DFT results

Task: estimate the r2SCAN on r2SCAN+rVV10 geometries result for a C atom (bonded to 3 H and Al) of intact adsorbed AlMe2Cl on bare Ir(111) surface (coverage 0.98 per nm²) (remark: partly dissociated, with a bond stretched by over 18%).
Answer: initial-state Bader charge of C (no core hole) -0.73 e, Bader charge on core-ionised C, counting the hole's positive charge -1.37 e and core-hole-induced increase in the adsorbate's Bader electron count (overestimates CT) 0.45

Task: estimate the r2SCAN on r2SCAN+rVV10 geometries result for a surface C atom (bonded to 3 H, and to N of the adsorbate; 2.4 Å above the adsorbate-free surface's top heavy atom) beside reacted NF3 (split into CH3F2N (with CH3 from the slab, with no bond to the surface) and F (on Si)) on amorphous SiO2 with 4.1 Si-CH3 per nm² (coverage 0.69 per nm²) (remark: one small patch, and a learned potential made the glass; other products may be lower).
Answer: initial-state Bader charge of C (no core hole) 0.31 e and Bader charge on core-ionised C, counting the hole's positive charge -0.79 e

Q: What does r2SCAN on r2SCAN+rVV10 geometries give for a C atom (in C6H13S; bonded to 3 H and C) of reacted HexSH (split into C6H13S (on W) and H (on W)) on bare W(110) (coverage 0.88 per nm²) (remark: other products may be lower)?
A: The initial-state Bader charge of C (no core hole) is -0.04 e, the Bader charge on core-ionised C, counting the hole's positive charge is -1.13 e and the core-hole-induced increase in the adsorbate's Bader electron count (overestimates CT) is 0.34.

Task: estimate the r2SCAN on r2SCAN+rVV10 geometries result for a C atom (in C4H9O; bonded to 3 H and C) of reacted butanal (turned into C4H9O (with H from the slab, on Ru)) on Ru(0001) with 1 ML of H in fcc sites (coverage 0.99 per nm²) (remark: other products may be lower; the hole is probably overscreened in this small cell).
Answer: Bader charge on core-ionised C, counting the hole's positive charge -1.10 e and core-hole-induced increase in the adsorbate's Bader electron count (overestimates CT) 0.24

Q: What does r2SCAN on r2SCAN+rVV10 geometries give for a C atom (in CH3; bonded to 3 H, and to Si of the surface) of reacted InMe3 (split into C2H6In (on Ge and O) and CH3 (on Si)) on OH/H-terminated Si0.5Ge0.5(100) (OH on Si and H on Ge of each dimer, alternating sides along the row) (coverage 0.82 per nm²) (remark: one random arrangement of the alloy; other products may be lower)?
A: The initial-state Bader charge of C (no core hole) is -0.73 e, the Bader charge on core-ionised C, counting the hole's positive charge is -1.40 e and the core-hole-induced increase in the adsorbate's Bader electron count (overestimates CT) is 0.25.

Task: estimate the r2SCAN on r2SCAN+rVV10 geometries result for a C atom (bonded to H and 3 F) of intact adsorbed CHF3 on amorphous Al2O3 with 7.2 F per nm² (coverage 0.90 per nm²) (remark: one small patch, and a learned potential made the glass; the surface is metastable, as it has a lower form; less sure, as electrons probably drifted into a level that the hole pulls down).
Answer: Bader charge on core-ionised C, counting the hole's positive charge 0.87 e and core-hole-induced increase in the adsorbate's Bader electron count (overestimates CT) 0.13

Q: What does r2SCAN on r2SCAN+rVV10 geometries give for a C atom (in CH3Zn; bonded to 3 H and Zn) of reacted ZnMe2 (split into CH3Zn (on Ru) and CH3 (on Al and Ru)) on pristine RuAl (110) facet (coverage 1.00 per nm²) (remark: other products may be lower)?
A: The initial-state Bader charge of C (no core hole) is -0.35 e, the Bader charge on core-ionised C, counting the hole's positive charge is -1.15 e and the core-hole-induced increase in the adsorbate's Bader electron count (overestimates CT) is 0.67.

Q: What does r2SCAN on r2SCAN+rVV10 geometries give for a C atom (bonded to 2 O and C) of intact adsorbed EtCOOH on hydroxylated monoclinic HfO2(-111) surface (2.3 terminal OH/nm², 2.3 bridging OH/nm²) (coverage 0.76 per nm²) (remark: at best metastable, as a reacted form is lower)?
A: The initial-state Bader charge of C (no core hole) is 1.62 e.

Task: estimate the r2SCAN on r2SCAN+rVV10 geometries result for a C atom (bonded to 2 H and O, and to Si of the surface) of intact adsorbed HCHO on clean (100) surface of silicon with p(2×2) ordering of buckled dimers (coverage 0.85 per nm²).
Answer: initial-state Bader charge of C (no core hole) -0.20 e, Bader charge on core-ionised C, counting the hole's positive charge -0.81 e and core-hole-induced increase in the adsorbate's Bader electron count (overestimates CT) 0.38

Q: What does r2SCAN on r2SCAN+rVV10 geometries give for a C atom (bonded to H and 2 C; C-C 1.39 Å) of intact adsorbed pyridine on pristine AlN (10-10) facet (coverage 1.08 per nm²)?
A: The initial-state Bader charge of C (no core hole) is -0.14 e.

Task: estimate the r2SCAN on r2SCAN+rVV10 geometries result for a C atom (bonded to N and 3 C) of gaseous (tert-butylimido)tris(ethylmethylamido)tantalum (Ta(NtBu)(NEtMe)3) (isolated molecule).
Answer: initial-state Bader charge of C (no core hole) 0.49 e and Bader charge on core-ionised C, counting the hole's positive charge -0.64 e

Task: estimate the r2SCAN on r2SCAN+rVV10 geometries result for a C atom (in CH3; bonded to 3 H, and to 3 Cu of the surface) of reacted ZnMe2 (split into CH3Zn (on Cu) and CH3 (on Cu)) on bare Cu(111) surface (coverage 1.14 per nm²) (remark: other products may be lower).
Answer: initial-state Bader charge of C (no core hole) -0.39 e, Bader charge on core-ionised C, counting the hole's positive charge -1.22 e and core-hole-induced increase in the adsorbate's Bader electron count (overestimates CT) 0.65

Q: What does r2SCAN on r2SCAN+rVV10 geometries give for a C atom (bonded to H and 2 C; one of 5 alike) of intact adsorbed aniline on bare a-InGaZnO4 (coverage 0.86 per nm²) (remark: one small patch, and a learned potential made the glass)?
A: The initial-state Bader charge of C (no core hole) is 0.01 e, the Bader charge on core-ionised C, counting the hole's positive charge is -1.28 e, the core-hole-induced increase in the adsorbate's Bader electron count (overestimates CT) is 0.14 and the difference between the highest and lowest initial-state C 1s shifts of like atoms is 0.22 eV.

Task: estimate the r2SCAN on r2SCAN+rVV10 geometries result for a C atom (bonded to 2 H and 2 C; one of 2 alike) of intact adsorbed butanal on amorphous Si3N4 with NH2 and NH surface densities of 4.3 and 4.3 nm⁻², respectively (coverage 0.86 per nm²) (remark: one small patch, and a learned potential made the glass; the surface is metastable, as it has a lower form; at best metastable, as a reacted form is lower).
Answer: initial-state Bader charge of C (no core hole) 0.04 e, Bader charge on core-ionised C, counting the hole's positive charge -1.08 e, core-hole-induced increase in the adsorbate's Bader electron count (overestimates CT) 0.17 and difference between the highest and lowest initial-state C 1s shifts of like atoms 0.07 eV

Q: What does r2SCAN on r2SCAN+rVV10 geometries give for a C atom (in C3H7ClSi; bonded to 2 H and 2 C) of reacted Si(nPr)Cl3 (split into C3H7ClSi (on Co) and 2 × Cl (on Co)) on bare Co(0001) surface (coverage 1.19 per nm²) (remark: other products may be lower; the hole is probably overscreened in this small cell; a charge-transfer final state, so the main line may lie higher)?
A: The Bader charge on core-ionised C, counting the hole's positive charge is -1.05 e and the core-hole-induced increase in the adsorbate's Bader electron count (overestimates CT) is 0.75.

Task: estimate the r2SCAN on r2SCAN+rVV10 geometries result for a C atom (bonded to 3 H and N; C-N 1.45 Å; one of 2 alike) of intact adsorbed Ta(NMe2)5 on clean CoSi2(111) with the surface stacking sequence Si/Co/Si (coverage 0.91 per nm²) (remark: at best metastable, as a reacted form is lower; the hole is probably overscreened in this small cell; a charge-transfer final state, so the main line may lie higher).
Answer: Bader charge on core-ionised C, counting the hole's positive charge -0.80 e and core-hole-induced increase in the adsorbate's Bader electron count (overestimates CT) 0.68

Task: estimate the r2SCAN on r2SCAN+rVV10 geometries result for a C atom (bonded to 3 H and N; one of 6 alike) of gaseous tris(dimethylamido)gallium (Ga(NMe2)3) (isolated molecule).
Answer: initial-state Bader charge of C (no core hole) 0.36 e and Bader charge on core-ionised C, counting the hole's positive charge -0.73 e

Q: What does r2SCAN on r2SCAN+rVV10 geometries give for a C atom (bonded to 2 H, C and Al, and to Ti of the surface) of intact adsorbed AlEt3 on pristine TiN (100) facet (coverage 0.86 per nm²)?
A: The initial-state Bader charge of C (no core hole) is -0.67 e.

Task: estimate the r2SCAN result for the O_C–C_Si pair in 4H-silicon carbide (4H polytype, charge 0, on the Si site with 4 C at 1.88 to 1.89 Å and the C site with 4 Si at 1.88 to 1.90 Å, atom: C with 3 C at 1.60 to 1.61 Å, part of the defect).
Answer: ground-state partial charge on carbon from Bader analysis -0.28 e

Task: estimate the r2SCAN on r2SCAN+rVV10 geometries result for a C atom (in C2H3O2; bonded to 2 O and C) of reacted acetic acid (split into C2H3O2 (on In) and H (on O)) on bare bixbyite In2O3(111) (coverage 0.56 per nm²) (remark: other products may be lower; less sure, as electrons probably drifted into a level that the hole pulls down).
Answer: Bader charge on core-ionised C, counting the hole's positive charge 0.44 e and core-hole-induced increase in the adsorbate's Bader electron count (overestimates CT) 0.31

Q: What does r2SCAN on r2SCAN+rVV10 geometries give for a C atom (bonded to H, 2 C and Hf; C-C 1.41 to 1.42 Å, C-Hf 2.53 Å; one of 4 alike) of gaseous methoxo(methyl)bis(methylcyclopentadienyl)hafnium (Hf(MeCp)2Me(OMe)) (isolated molecule)?
A: The initial-state Bader charge of C (no core hole) is -0.22 e, the Bader charge on core-ionised C, counting the hole's positive charge is -1.29 e and the difference between the highest and lowest initial-state C 1s shifts of like atoms is 0.14 eV.

Q: What does r2SCAN give for carbon interstitial migration in TiSi (titanium monosilicide) [Pnma, No. 62] (at the highest saddle for diffusion along [010], C next to 2 Ti and 2 Si)?
A: The net Bader charge of carbon is -2.00 e and the C Bader volume is 13.0 Å³.

Q: What does r2SCAN on r2SCAN+rVV10 geometries give for a C atom (in C5H7O; bonded to 2 C, and to Ta of the surface) of reacted acetylacetone (enol) (split into C5H7O (on Ta) and OH (on Ta)) on bare cubic TaN(100), distorted (coverage 0.65 per nm²) (remark: the thin slab distorts; the surface is metastable, as it has a lower form; other products may be lower)?
A: The initial-state Bader charge of C (no core hole) is -0.38 e, the Bader charge on core-ionised C, counting the hole's positive charge is -1.22 e and the core-hole-induced increase in the adsorbate's Bader electron count (overestimates CT) is 1.12.

Q: What does r2SCAN on r2SCAN+rVV10 geometries give for a C atom (bonded to H, 2 C and Ru; one of 5 alike) of intact adsorbed RuCpEt(CO)2 on Mo(110) slab with a p(2×1) array of O adatoms in threefold-coordinated hollows (½ monolayer) (coverage 0.89 per nm²)?
A: The initial-state Bader charge of C (no core hole) is -0.04 e, the Bader charge on core-ionised C, counting the hole's positive charge is -1.26 e, the core-hole-induced increase in the adsorbate's Bader electron count (overestimates CT) is 0.74 and the difference between the highest and lowest initial-state C 1s shifts of like atoms is 0.31 eV.